Compound  System  Theory  Remark  Result
TiN(111) slab capped by a complete layer of NH in place of the next N plane  surface Ti atom (bonded to 3 N, and to 3 O of the adsorbate; 1.0 Å above the adsorbate-free surface's top heavy atom) beside intact adsorbed O3, coverage = 1.08/nm2  RPBE ΔSCF on r²SCAN+rVV10 geometries  its lab check passed, but had no case like this; an idealized termination; its calibration, in a metal, may not carry over; at best metastable, as a reacted form is lower; a bond of the surface opens  Ti 2p3/2 BE (vs. EF, one-point calibration to experiment) 455.68 eV
bare (101) surface of anatase TiO2  surface Ti atom (bonded to 5 O, and to S of the adsorbate; 0.8 Å below the adsorbate-free surface's top heavy atom) beside intact adsorbed MeSH, coverage = 0.86/nm2  HSE06 ΔSCF on r²SCAN+rVV10 geometries  its lab check passed, but had no case like this; its calibration, in a metal, may not carry over; less sure for a transition metal in a compound  Ti 2p3/2 core ionization energy (relative to the vacuum level of the surface with no adsorbate, calibrated using one experimental peak) 463.52 eV
bare C54-TiSi2(001)  surface Ti atom (bonded to 8 Si, and to Cl of the adsorbate; 0.1 Å above the adsorbate-free surface's top heavy atom) beside reacted SiH3Cl (split into SiH3 (on Si and Ti) and Cl (on Ti)), coverage 0.64 per nm²  RPBE ΔSCF on r²SCAN+rVV10 geometries  its lab check passed, but had no case like this; the thin slab distorts; the surface is metastable, as it has a lower form; its calibration, in a metal, may not carry over; other products may be lower  Ti 2p3/2 BE (vs. EF, one-point calibration to experiment) 454.17 eV